Si in Fd-3m, interstitial Si at the Frank partial of vacancy type, Burgers vector 1/3⟨111⟩, line along ⟨110⟩, fault plane (111), core structure: 5/7 ring, with every atom fourfold, one defect per 15.4 Å of line by HSE06 on r2SCAN geometries (remark: the same calculation in r2SCAN missed its lab check; may include the metastable core's own relaxation) -> binding energy to the dislocation (positive if they attract, Fermi level 0.17 eV above the valence band) 2.01 eV, binding energy to the dislocation (positive if they attract, Fermi level 0.92 eV above the valence band) 3.12 eV
GaP in F-43m, interstitial copper at the 30° Shockley partial with an gallium core, Burgers vector 1/6⟨112⟩, line along ⟨110⟩, glide plane (111), core structure: glide set, with its core atoms paired along the line, one defect per 15.4 Å of line by HSE06 on r2SCAN geometries (remark: the same calculation in r2SCAN missed its lab check in Si; includes the potential of a charged line, which depends on the cell) -> binding energy to the dislocation (positive if they attract, charge +1) 0.76 eV, binding energy to the dislocation (positive if they attract, charge -1) 1.37 eV
SiC in P63mc, Nb_Si at the Si core of the basal-plane 90° Shockley partial dislocation, 4H polytype, Burgers vector 1/3⟨1-100⟩, line along ⟨11-20⟩, glide plane (0001), core structure: glide set, with the double-period reconstruction, one defect per 12.3 Å of line by r²SCAN (remark: this method missed its lab check in Si) -> binding energy to the dislocation (positive if they attract, Fermi level 0.48 eV above the valence band) 1.06 eV, binding energy to the dislocation (positive if they attract, Fermi level 2.4 eV above the valence band) 1.68 eV
InP in F-43m, sulfur on the phosphorus sublattice at the P-core Lomer dislocation, Burgers vector 1/2⟨110⟩, line along ⟨110⟩, glide plane (001), core structure: 5/7 ring, one defect per 16.7 Å of line by dielectric-dependent r2SCAN hybrid on r2SCAN geometries (remark: the same calculation in r2SCAN missed its lab check in Si; includes the potential of a charged line, which depends on the cell; the crystal between the cell's cores is strongly sheared) -> binding energy to the dislocation (positive if they attract, charge +1) 0.19 eV